DFT results

DFT (r2SCAN) run on LaAu3Ga7 [R-3c] finished: Au–Ga nearest-neighbor distance = 2.58 Å, La–Ga nearest-neighbor distance = 3.28 Å
DFT (r2SCAN) run on Pd2As [#38] finished: Pd–As nearest-neighbor distance = 2.48 Å
r2SCAN+rVV10 run on Cs2AuCl [#63] finished: shortest Au–Au bond length = 2.97 Å, Cs–Cl nearest-neighbor distance = 3.37 Å
r2SCAN+rVV10 run on HgCd4Po5 [#160] finished: Cd–Po nearest-neighbor distance = 2.90 Å, Hg–Po nearest-neighbor distance = 2.91 Å